DFT results

Q: What does HSE06 hybrid DFT give for the cubic MgZrCo2 (110) surface in Fm-3m, #225 (6.5 Å film) (remark: doubtful: it includes the strain energy of another functional's geometry)?
A: The surface formation energy is 2.32 J/m^2.

Q: What does PET-OMat-S (machine-learned potential) give for the rhombohedral CuHfNS (11-20) surface in R-3m, #166 (5.4 Å film)?
A: The surface formation energy is 1.06 J/m^2.

Task: estimate the HSE06 hybrid DFT result for the orthorhombic GaAlNP (110) surface in Pmc21, #26 (12.1 Å film).
Answer: surface formation energy 0.73 J/m^2

Task: estimate the DFT (PBEsol) result for the tetragonal BaPtIn3 (100) surface in P4/nmm, #129 (7.2 Å film).
Answer: surface formation energy 0.78 J/m^2

Q: What does HSE06 hybrid DFT give for the (100) surface of Rb4KI5 in I4/mmm (10.2 Å film)?
A: The surface formation energy is 0.16 J/m^2.

Q: What does TM give for the (101) surface of CsRh2As2 in I4/mmm (7.7 Å film) (remark: doubtful: it includes the strain energy of another functional's geometry)?
A: The surface formation energy is 1.02 J/m^2.

Q: What does r2SCAN+rVV10 give for the orthorhombic Ir5Al6 (001) surface in Immm, #71 (12.7 Å film)?
A: The surface formation energy is 2.17 J/m^2.

Task: estimate the HISS result for the hexagonal PdAg3 (10-10) surface in P63/mmc, #194 (9.8 Å film) (remark: doubtful: it includes the strain energy of another functional's geometry).
Answer: surface formation energy 0.91 J/m^2

Task: estimate the PET-OMat-S (machine-learned potential) result for the hexagonal TaCo3 (10-10) surface in P63/mmc, #194 (8.8 Å film).
Answer: surface formation energy 2.59 J/m^2

Q: What does r2SCAN+rVV10 give for the tetragonal Mg2SnSiP4 (100) surface in I-4, #82 (8.7 Å film)?
A: The surface formation energy is 1.19 J/m^2.

Task: estimate the r2SCAN meta-GGA result for the rhombohedral YSc2N (11-20) surface in R-3m, #166 (9.7 Å film).
Answer: surface formation energy 1.27 J/m^2

Task: estimate the r2SCAN meta-GGA result for the tetragonal CaRuIrSi2 (100) surface in I-4m2, #119 (8.2 Å film).
Answer: surface formation energy 2.08 J/m^2

Task: estimate the PET-OMAD-S (machine-learned potential) result for the monoclinic Ag2HgGeS3Te (010) surface in Cm, #8 (12.0 Å film).
Answer: surface formation energy 0.29 J/m^2

Task: estimate the HSE06 hybrid DFT result for the (11-20) surface of CdInAsS in R3m (6.3 Å film).
Answer: surface formation energy 0.48 J/m^2

Task: estimate the HSE06 hybrid DFT result for the hexagonal RbLuO2 (11-20) surface in P63/mmc, #194 (6.8 Å film).
Answer: surface formation energy 0.85 J/m^2

Q: What does DFT (PBEsol) give for the triclinic Au4InSi (100) surface in P-1, #2 (8.9 Å film) (remark: doubtful: the cells may differ in a second way, such as a distortion that only some of them made, so their differences needn't come from the stated change)?
A: The surface formation energy is 0.79 J/m^2.

Task: estimate the PET-OMat-S (machine-learned potential) result for the monoclinic Rh2AsSb (001) surface in P21/c, #14 (14.4 Å film).
Answer: surface formation energy 1.21 J/m^2

Q: What does DFT-LDA give for the (010) surface of NiCo2Se4 in C2/m (8.9 Å film) (remark: doubtful: it includes the strain energy of another functional's geometry)?
A: The surface formation energy is 0.92 J/m^2.

Q: What does WC give for the tetragonal Al2MoO6 (001) surface in P42/mnm, #136 (4.3 Å film) (remark: doubtful: it includes the strain energy of another functional's geometry)?
A: The surface formation energy is 2.07 J/m^2.

Task: estimate the HISS+SOC result for the (110) surface of MgY2Au in P4/mmm (10.4 Å film) (remark: doubtful: it includes the strain energy of another functional's geometry).
Answer: surface formation energy 1.09 J/m^2

Q: What does HSE06 hybrid DFT give for the monoclinic TaMo (010) surface in C2/m, #12 (6.8 Å film) (remark: doubtful: it includes the strain energy of another functional's geometry)?
A: The surface formation energy is 3.14 J/m^2.

Task: estimate the r2SCAN meta-GGA result for the tetragonal HfZrAuAg (110) surface in P4mm, #99 (12.2 Å film).
Answer: surface formation energy 1.63 J/m^2

Q: What does r2SCAN+SOC give for the orthorhombic HfMoN2 (010) surface in Pnma, #62 (4.5 Å film) (remark: doubtful: it includes the strain energy of another functional's geometry)?
A: The surface formation energy is 2.46 J/m^2.

Q: What does PET-OMAD-S (machine-learned potential) give for the (110) surface of AgCu5 in Amm2 (5.5 Å film)?
A: The surface formation energy is 1.69 J/m^2.